Simulation summary

With GGA-PBEsol, we obtain for the RhCo(112̄0) surface (space group P6̄m2) (9.2-Å-thick slab) a ⟨d_NN⟩ of 2.467 Å, a height difference between the highest and lowest nuclei in the film of 7.871 Å and a minimum distance between any two atoms of 2.379 Å.

Calculations on Nb₃AlC₂ (space group P6₃/mmc) with r²SCAN yield a D(E) averaged from about 0.4 eV below to about 0.4 eV above E_F of 0.264 states/eV per atom.

Calculations on a germanium atom occupying an indium lattice site (site 2 of 3) in a sheet of In₅GaS₆ (substitution level 1/15) with GGA-PBEsol (remark: doubtful) yield a net spin magnetization integrated over the cell of 0.500 Bohr magnetons and a maximum site-projected spin moment of 0.064 Bohr magnetons.

With HSE06@PBE, we obtain for the rutile GeO₂(100) surface (11.1-Å-thick slab) a calculated electronic band gap of 3.8 eV. As measured, bulk GeO2 (rutile, P42/mnm) has a band gap of 4.68 eV.

Calculations on a neutral scandium vacancy in ScIn₂AlN₄ (space group C2/m) (32-atom cell, chemical potentials of the pure elements) with MACE-MPA-0 (machine-learned potential) yield a defect formation enthalpy ΔH_f of 5.9 eV.

Calculations on the neutral hydrogen interstitial in TiCoNiSi₆ (space group P3m1) (calculated in a cell of 36 atoms) with r²SCAN yield a D(E) averaged from about 0.4 eV below to about 0.4 eV above E_F of 0.263 states/eV per atom.

With DFT-LDA, we obtain for Sc₂Al₃Ga (space group R3̄m) a D(E) averaged from about 0.4 eV below to about 0.4 eV above E_F of 0.536 states/eV per atom.

Calculations on a neutral zinc antisite on the germanium site in CaCdZn₄Ge₂ (space group R3̄m) (calculated in a cell of 32 atoms) with r2SCAN+SOC yield a D(E) averaged from about 0.4 eV below to about 0.4 eV above E_F of 0.310 states/eV per atom.